## CuMgTiO4 (space group Imma)
a learned potential, harmonic, on a structure that the potential relaxed and DFT didn't results
lowest Γ-point optical phonon frequency from a machine-learned potential (negative if imaginary): -98 cm⁻¹
ML-potential frequency of the top Gamma-point phonon excluding the LO shift: 709 cm⁻¹
lowest vibrational wavenumber among modes that double the unit cell (machine-learned force field, negative when imaginary): -93 cm⁻¹
largest imaginary phonon frequency from a machine-learning potential (given as negative, 0 if none): -98 cm⁻¹
maximum phonon frequency (machine-learning potential): 737 cm⁻¹

## TiRh2Pt5BeSi (space group I4mm)
a learned potential, harmonic, on a structure that the potential relaxed and DFT didn't results
lowest Γ-point optical phonon frequency from a machine-learned potential (negative if imaginary): 72 cm⁻¹
ML-potential frequency of the top Gamma-point phonon excluding the LO shift: 479 cm⁻¹
lowest vibrational wavenumber among modes that double the unit cell (machine-learned force field, negative when imaginary): 25 cm⁻¹
largest imaginary phonon frequency from a machine-learning potential (given as negative, 0 if none): 0 cm⁻¹
maximum phonon frequency (machine-learning potential): 479 cm⁻¹
MLIP-predicted mean phonon wavenumber: 205 cm⁻¹

## Hf2BTe (space group P63/mmc)
a learned potential, harmonic, on a structure that the potential relaxed and DFT didn't results
lowest Γ-point optical phonon frequency from a machine-learned potential (negative if imaginary): 69 cm⁻¹
ML-potential frequency of the top Gamma-point phonon excluding the LO shift: 540 cm⁻¹
lowest vibrational wavenumber among modes that double the unit cell (machine-learned force field, negative when imaginary): 41 cm⁻¹
largest imaginary phonon frequency from a machine-learning potential (given as negative, 0 if none): 0 cm⁻¹
maximum phonon frequency (machine-learning potential): 590 cm⁻¹
MLIP-predicted mean phonon wavenumber: 234 cm⁻¹

## NaCaPbInSe4 (space group Imma, No. 74)
a learned potential, harmonic, on a structure that the potential relaxed and DFT didn't results
lowest Γ-point optical phonon frequency from a machine-learned potential (negative if imaginary): 15 cm⁻¹
ML-potential frequency of the top Gamma-point phonon excluding the LO shift: 234 cm⁻¹
lowest vibrational wavenumber among modes that double the unit cell (machine-learned force field, negative when imaginary): -50 cm⁻¹
largest imaginary phonon frequency from a machine-learning potential (given as negative, 0 if none): -50 cm⁻¹
maximum phonon frequency (machine-learning potential): 250 cm⁻¹

## SrNi7 (space group P-3), element: Sr
a learned potential, harmonic, on a structure that the potential relaxed and DFT didn't results
lowest Γ-point optical phonon frequency from a machine-learned potential (negative if imaginary): 19 cm⁻¹
ML-potential frequency of the top Gamma-point phonon excluding the LO shift: 301 cm⁻¹
lowest vibrational wavenumber among modes that double the unit cell (machine-learned force field, negative when imaginary): 5 cm⁻¹
largest imaginary phonon frequency from a machine-learning potential (given as negative, 0 if none): 0 cm⁻¹
maximum phonon frequency (machine-learning potential): 310 cm⁻¹
MLIP-predicted mean phonon wavenumber: 187 cm⁻¹

## TaW2B4 (space group Immm)
a learned potential, harmonic, on a structure that the potential relaxed and DFT didn't results
lowest Γ-point optical phonon frequency from a machine-learned potential (negative if imaginary): 135 cm⁻¹
ML-potential frequency of the top Gamma-point phonon excluding the LO shift: 744 cm⁻¹
lowest vibrational wavenumber among modes that double the unit cell (machine-learned force field, negative when imaginary): 47 cm⁻¹
largest imaginary phonon frequency from a machine-learning potential (given as negative, 0 if none): 0 cm⁻¹
maximum phonon frequency (machine-learning potential): 762 cm⁻¹
MLIP-predicted mean phonon wavenumber: 404 cm⁻¹

## Sr4Ga10Sn13 (space group I-43m, No. 217), element: Sr
a learned potential, harmonic, on a structure that the potential relaxed and DFT didn't results
lowest Γ-point optical phonon frequency from a machine-learned potential (negative if imaginary): 25 cm⁻¹
ML-potential frequency of the top Gamma-point phonon excluding the LO shift: 226 cm⁻¹
lowest vibrational wavenumber among modes that double the unit cell (machine-learned force field, negative when imaginary): 11 cm⁻¹
largest imaginary phonon frequency from a machine-learning potential (given as negative, 0 if none): 0 cm⁻¹
maximum phonon frequency (machine-learning potential): 226 cm⁻¹
MLIP-predicted mean phonon wavenumber: 116 cm⁻¹

## GaVO4 (space group P21/c)
a learned potential, harmonic, on a structure that the potential relaxed and DFT didn't results
lowest Γ-point optical phonon frequency from a machine-learned potential (negative if imaginary): 62 cm⁻¹
ML-potential frequency of the top Gamma-point phonon excluding the LO shift: 1053 cm⁻¹
lowest vibrational wavenumber among modes that double the unit cell (machine-learned force field, negative when imaginary): 37 cm⁻¹
largest imaginary phonon frequency from a machine-learning potential (given as negative, 0 if none): 0 cm⁻¹
maximum phonon frequency (machine-learning potential): 1069 cm⁻¹
MLIP-predicted mean phonon wavenumber: 413 cm⁻¹

## BaSr3Mn4O12 (space group R-3m)
a learned potential, harmonic, on a structure that the potential relaxed and DFT didn't results
lowest Γ-point optical phonon frequency from a machine-learned potential (negative if imaginary): -199 cm⁻¹
ML-potential frequency of the top Gamma-point phonon excluding the LO shift: 777 cm⁻¹
lowest vibrational wavenumber among modes that double the unit cell (machine-learned force field, negative when imaginary): -103 cm⁻¹
largest imaginary phonon frequency from a machine-learning potential (given as negative, 0 if none): -199 cm⁻¹
maximum phonon frequency (machine-learning potential): 788 cm⁻¹

## BSF7 (space group P2_13, No. 198)
a learned potential, harmonic, on a structure that the potential relaxed and DFT didn't results
lowest Γ-point optical phonon frequency from a machine-learned potential (negative if imaginary): 35 cm⁻¹
ML-potential frequency of the top Gamma-point phonon excluding the LO shift: 1218 cm⁻¹
lowest vibrational wavenumber among modes that double the unit cell (machine-learned force field, negative when imaginary): 21 cm⁻¹
largest imaginary phonon frequency from a machine-learning potential (given as negative, 0 if none): 0 cm⁻¹
maximum phonon frequency (machine-learning potential): 1239 cm⁻¹
MLIP-predicted mean phonon wavenumber: 436 cm⁻¹

## Cu2Ti2GeO8 (space group C2/m)
a learned potential, harmonic, on a structure that the potential relaxed and DFT didn't results
lowest Γ-point optical phonon frequency from a machine-learned potential (negative if imaginary): 75 cm⁻¹
ML-potential frequency of the top Gamma-point phonon excluding the LO shift: 732 cm⁻¹
lowest vibrational wavenumber among modes that double the unit cell (machine-learned force field, negative when imaginary): 69 cm⁻¹
largest imaginary phonon frequency from a machine-learning potential (given as negative, 0 if none): 0 cm⁻¹
maximum phonon frequency (machine-learning potential): 793 cm⁻¹
MLIP-predicted mean phonon wavenumber: 393 cm⁻¹

## KCaPO4 (space group Pnma)
a learned potential, harmonic, on a structure that the potential relaxed and DFT didn't results
lowest Γ-point optical phonon frequency from a machine-learned potential (negative if imaginary): -84 cm⁻¹
ML-potential frequency of the top Gamma-point phonon excluding the LO shift: 1121 cm⁻¹
lowest vibrational wavenumber among modes that double the unit cell (machine-learned force field, negative when imaginary): -64 cm⁻¹
largest imaginary phonon frequency from a machine-learning potential (given as negative, 0 if none): -84 cm⁻¹
maximum phonon frequency (machine-learning potential): 1162 cm⁻¹

## Zr5Si3B (space group P6_3/mcm, No. 193)
a learned potential, harmonic, on a structure that the potential relaxed and DFT didn't results
lowest Γ-point optical phonon frequency from a machine-learned potential (negative if imaginary): 88 cm⁻¹
ML-potential frequency of the top Gamma-point phonon excluding the LO shift: 540 cm⁻¹
lowest vibrational wavenumber among modes that double the unit cell (machine-learned force field, negative when imaginary): 81 cm⁻¹
largest imaginary phonon frequency from a machine-learning potential (given as negative, 0 if none): 0 cm⁻¹
maximum phonon frequency (machine-learning potential): 540 cm⁻¹
MLIP-predicted mean phonon wavenumber: 247 cm⁻¹

## SrAlNbO5 (space group C2/c, No. 15)
a learned potential, harmonic, on a structure that the potential relaxed and DFT didn't results
lowest Γ-point optical phonon frequency from a machine-learned potential (negative if imaginary): 63 cm⁻¹
ML-potential frequency of the top Gamma-point phonon excluding the LO shift: 943 cm⁻¹
lowest vibrational wavenumber among modes that double the unit cell (machine-learned force field, negative when imaginary): 39 cm⁻¹
largest imaginary phonon frequency from a machine-learning potential (given as negative, 0 if none): 0 cm⁻¹
maximum phonon frequency (machine-learning potential): 945 cm⁻¹
MLIP-predicted mean phonon wavenumber: 392 cm⁻¹